Calculated properties

formula, space group, method, result
LaCu2Al4, Pnma, DFT-r2SCAN, states at the Fermi level per eV per atom of its element (La 5d) 0.57; states at the Fermi level per eV per atom of its element (La 4f) 0.077; states at the Fermi level per eV per atom of its element (Cu 3d) 0.064; states at the Fermi level per eV per atom of its element (Al 3p) 0.21
Nd₅Zr₃Ni₁₆As₁₂ (neodymium zirconium nickel arsenide), P-62m, DFT-r2SCAN, states at the Fermi level per eV per atom of its element (Nd 5d) 0.28; states at the Fermi level per eV per atom of its element (Zr 4d) 0.67; states at the Fermi level per eV per atom of its element (Ni 3d) 0.65; states at the Fermi level per eV per atom of its element (As 4s) 0.011; states at the Fermi level per eV per atom of its element (As 4p) 0.28
La₂Mg₁₂Ag₅ intermetallic, R-3m, DFT-r2SCAN, states at the Fermi level per eV per atom of its element (La 5d) 1.73; states at the Fermi level per eV per atom of its element (La 4f) 0.13; states at the Fermi level per eV per atom of its element (Ag 4d) 0.034
TlPdNpTe₃ (thallium palladium neptunium telluride), P2₁/m, r2SCAN+rVV10, states at the Fermi level per eV per atom of its element (Tl 6s) 0.041; states at the Fermi level per eV per atom of its element (Tl 6p) 0.049; states at the Fermi level per eV per atom of its element (Pd 4d) 0.55; states at the Fermi level per eV per atom of its element (Np 6d) 0.17; states at the Fermi level per eV per atom of its element (Np 5f) 0.41; states at the Fermi level per eV per atom of its element (Te 5s) 0.007